Computed values

Pd3Al intermetallic (#194) | GGA-PBEsol | enthalpy of formation: -0.6 eV per atom
RhCuAl (Fmmm) | r2SCAN meta-GGA (remark: doubtful: it includes the strain energy of another functional's geometry) | enthalpy of formation: -0.3 eV per atom